First-principles data

* CaCl2 in P42/mnm, (101) surface, 10.4 Å film: vdW-DF conduction band minimum below the vacuum level 2.1 eV